Q: What does DFT (PBE) give for NiPtGeSi in Pm?
A: The DOS near EF (about ±0.2 eV) is 0.270 states/eV per atom.

Q: What does vdW-DF2 give for CuPt in P4/mmm (at 6 GPa)?
A: The computed energy gap is 0.00 eV.

Task: estimate the DFT (PBEsol) result for half-Heusler HfPtGe in F-43m.
Answer: static dielectric constant κ 20.4

Q: What does DFT (r2SCAN) give for ordered Ge0.125Si0.875C in R3m (+0.8% biaxial strain in the (0001) plane)?
A: The lattice parameter a is 3.122 Å, the c is 60.73 Å, the ρ is 3.550 g cm⁻³, the avg. NN distance rNN is 1.893 Å, the shortest Si–neighbor distance in the first coordination shell is 1.883 Å and the longest Si bond length in the first coordination shell is 1.908 Å.

Task: estimate the HSE06@PBE result for a nanosheet of ordered ZrS1.5Se0.5 (on the lattice of Sn2S3Se).
Answer: computed energy gap 1.75 eV

Q: What does TPSS give for PbCdH4 in P4/mmm (remark: doubtful: it includes the strain energy of another functional's geometry)?
A: The heat of formation is 0.50 eV per atom.

Q: What does WC give for ordered K0.5Na0.5GaO2 in P-1?
A: The average volume per atom is 11.5 Å^3/atom.

Q: What does PBE+D3 give for a nanosheet of BiSbTe3?
A: The VBM depth below vacuum is 5.18 eV.

Q: What does DFT (PBE) give for Ti3NbAl2C2 in P-6m2 (remark: doubtful: it includes the strain energy of another functional's geometry)?
A: The heat of formation is -0.69 eV per atom.

Q: What does DFT (LDA) give for ordered Hf0.5Zr0.5SSe in P3m1 (+2.4% biaxial strain in the (0001) plane)?
A: The orientationally averaged effective hole mass (harmonic average) is 0.480 mₑ, the E_strained − E_unstrained is 12.47 meV per atom and the average in-plane stress (σxx + σyy)/2 (tensile > 0) is 3.605 GPa.

Q: What does DFT (LDA) give for BaSr2P2O8 in R-3m?
A: The computed energy gap is 5.10 eV.

Task: estimate the DFT (PBE) result for ordered Sn0.5Ge2.5N4 in F-43m (+1.6% uniaxial strain along [001], other dimensions held).
Answer: effective mass of electrons 0.13 mₑ

Q: What does DFT (r2SCAN) give for SrNiMnAs2 in I-4m2?
A: The net magnetic moment μ is 0.61 μB per atom.

Q: What does PET-OMAD-S (machine-learned potential) give for Li8S3O in Pm-3m (+1.5% biaxial strain in the (001) plane)?
A: The E_strained − E_unstrained is 1.984 meV per atom and the average in-plane stress (σxx + σyy)/2 (tensile > 0) is 1.560 GPa.

Task: estimate the DFT (PBE) result for ScTaO4 in Pnc2.
Answer: heat of formation -3.25 eV per atom

Q: What does r2SCAN+rVV10 give for lanthanum lutetium oxide (LaLuO3) in P3m1 (+1.5% biaxial strain in the (0001) plane)?
A: The average volume per atom is 14.4 Å^3/atom.

Q: What does DFT (PBE) give for MnFe2O4 in Fd-3m (remark: doubtful: it includes the strain energy of another functional's geometry)?
A: The heat of formation is -1.29 eV per atom.
Experiment gives MnFe2O4 (Fd-3m) a formation enthalpy of -293.5 kcal/mol, or -1.818 eV/atom (spinel, 298 K, galvanic cell EMF).

Task: estimate the PET-OMat-S (machine-learned potential) result for NiPt in R-3m (at 1.5 GPa).
Answer: average volume per atom 13.4 Å^3/atom

Q: What does DFT (PBE) give for niobium(IV) carbide (NbC) in P-6m2 (on the lattice of NbN) (remark: without LO-TO splitting)?
A: The highest optical phonon frequency at Γ is 557 1/cm.
As measured, unstrained NbC (Fm-3m) has a zone-centre TO phonon of 17 THz, or 567 cm⁻¹ (zone-centre optical mode, TO and LO not distinguished).

Q: What does DFT (PBEsol) give for Zr5HfCN5 in P3m1?
A: The DOS near EF (about ±0.4 eV) is 0.297 states/eV per atom.

Task: estimate the PET-MAD-S 1.6 (machine-learned potential) result for ordered Hf0.5Zr0.5O2 in Pc (+1% uniaxial strain along [001]).
Answer: E_strained − E_unstrained 1.063 meV per atom and uniaxial stress σ (positive in tension) 2.966 GPa

Q: What does RPBE+D3 give for ordered In0.5Ga0.5Sb0.5As0.5 in P3m1 (remark: doubtful: it includes the strain energy of another functional's geometry)?
A: The heat of formation is -0.12 eV per atom.

Q: What does DFT (PBE) give for Li2MnCr3O8 in P63mc?
A: The ρ is 4.319 g cm⁻³, the avg. NN distance rNN is 1.910 Å, the lattice parameter a is 5.799 Å, the c is 9.316 Å and the ⟨dNN⟩ (Cr site, 6-fold coordination) is 1.966 Å.

Q: What does PET-OMat-S (machine-learned potential) give for FePtNi4 in P3m1 (-0.5% biaxial strain in the (0001) plane)?
A: The average volume per atom is 12.0 Å^3/atom.